Computed values

When the gas-phase reaction Ta(NEtMe)5 + HF → TaF(NEtMe)4 + HNEtMe is calculated with r2SCAN-D4//PBE0-D3(BJ) (remark: not checked against measurements; the reactants first form a complex; the barrier from the reactants' complex may be much higher), the ΔH‡ (298 K), one step, relative to separated reactants is -32.5 kJ/mol.

We ran rev-vdW-DF2//r2SCAN+rVV10 on the etch step *TiCl3 + *Cl → TiCl4(g) (the Ti is an adatom, and takes Cl from the terrace) on Ti(0001) with 5.1 Cl per nm² on its terrace (1.19 nm² cell) (remark: not checked against measurements; its electronic state is in doubt; r2SCAN+rVV10's magnetism here may be an artefact) and found that its energy of reaction with the products at infinite separation is 5.36 eV, its reaction energy to the adsorbed products, before desorption is 0.28 eV and its ΔE_des of the gaseous product is 5.08 eV.

When interstitial H near the interface of Al2O3 on Si(001) (7.9 Å into the Si from interface 2, the lower (001) face of Si against Al2O3, bonded to 2 Si at charge +1, bonded to 1 Si at charge -1) is calculated with HSE06 (remark: one site in one model), the spin-only total magnetic moment of the supercell, charge state +1 is 0.00 Bohr magnetons, the shortest interatomic distance from the H atom to a bonded neighbour, Si, charge state +1 is 1.588 Å and the IAO partial charge on H (charge state +1) is -0.14 e.

We ran binary-encounter-Bethe (BEB) theory on Hartree-Fock orbitals with an ωB97M-V threshold on gaseous Ru(MeCp)H (name: hydrido(methylcyclopentadienyl)ruthenium) (remark: not checked against measurements; Hartree-Fock's electronic state may differ from DFT's) and found that its peak electron-impact TICS is 19.7 Å² and its electron ionization (EI) cross-section peak energy is 74 eV.

We ran LDA on Ba-substituted perovskite SrTiO3 (3 Ba on Sr sites per 4 formula units) (lowest-energy configuration found, zero stress, space group Pm, pseudocubic axes a ≤ b ≤ c, single-domain response at 0 K and constant strain) (remark: the same calculation in r2SCAN+rVV10 missed its lab check; a lower form of the perovskite cell exists; seems to include a switch that may be irreversible; the cell is polar, so this may be a frozen ferroelectric's response; omits the quantum motion that keeps real SrTiO3 non-polar) and found that its large-signal permittivity along a over ±1 MV/cm is 240, its field-induced polarization along a at 1 MV/cm (stiffer sense) is 9.44 μC cm⁻², its dielectric energy density under 1 MV/cm applied in the less polarizable sense along a is 3.89 J/cm³, its P(1 MV/cm) − P(0) along a in the softer sense is 32.81 μC cm⁻² and its W_st (1 MV/cm, E ∥ a, softer sense) is 3.45 J/cm³.

When gaseous AlH(PH3) (name: hydrido(phosphine)aluminium) is calculated with ωB97M-V//ωB97X-D3(BJ), the energy of the relaxed cation relative to the cation at the neutral geometry is -0.42 eV and the energy change of the anion on relaxation from the neutral geometry is -0.05 eV.

We ran r2SCAN+rVV10 on rescaled r2SCAN geometries on Cl(i) in TaN (tantalum nitride) (space group P-62m) (Cl at its most stable position, relative to Cl2 gas) (remark: not checked against measurements; the small cell strains the interstitial, raising its energy) and found that its E_sol (no ZPE) is 6.48 eV and its ZPE-corrected solution energy (ZPE from r2SCAN) is 6.54 eV.

We ran PBEsol on the Σ3 (55-1)/(117) [1-10] asymmetric tilt GB in bcc Mo (remark: not checked against measurements) and found that its separation energy is 5.29 J/m^2.

We ran harmonic transition-state theory on rev-vdW-DF2 on *SiCl2I2 → *SiClI2 + *Cl on t-MoSi2(112) (tetragonal phase, Si-terminated) (remark: this method missed its lab check on barriers; the path may rise further; the barrier may be far too high, as the path may not begin at the reactant's lowest pose; only an estimate, as no saddle converged) and found that its log10 k_b (s⁻¹ per site, unit coverages) at 300 °C is -1.4 and its log10 of the probability of reaction per surface impingement from the gas at 300 °C is -0.1.

We ran r2SCAN + Boltzmann transport with a constant relaxation time on RhSn (space group P213) (r2SCAN structure) (remark: this method missed its lab check on Hall coefficients for a constant mean free path; the mean Hall coefficient's sign depends on the scattering that is assumed) and found that its initial slope dρ_H/dB of the ordinary Hall resistivity at 295 K (negative if electron-like) is 11.5 ×10⁻¹⁰ m³/C.

When gaseous Al(acac)Cl2 (10 Pa in 100 Pa of N2, acac: acetylacetonate) is calculated with unimolecular rate theory on CCSD(T)//PBE0-D3(BJ) (remark: the same calculation in ωB97M-V missed its lab check on main-group rates; faster routes may be missing), the common logarithm of the upper bound to the total one-step unimolecular thermal decomposition rate in s⁻¹ at 100 °C is -29.5, the common logarithm of the upper bound to the total one-step unimolecular thermal decomposition rate in s⁻¹ at 200 °C is -18.8, the common logarithm of the upper bound to the total one-step unimolecular thermal decomposition rate in s⁻¹ at 300 °C is -12.7, the common logarithm of the upper bound to the total one-step unimolecular thermal decomposition rate in s⁻¹ at 400 °C is -8.7 and the lower bound on the temperature at which the total one-step unimolecular decomposition rate reaches 0.01 s⁻¹ is 670 °C.

When cleavage through a sheet of La on Al sites in the (111) plane of Al (aluminum) (space group Fm-3m) (lanthanum sheet concentration 3.63/nm², equivalent to 1 in every 4 primitive planar cells, neutral supercell, split at an interlayer distance of 2.30 Å) is calculated with r²SCAN (remark: the guests by themselves already part the crystal), the rigid separation energy in the large-separation limit is 1.650 J/m^2.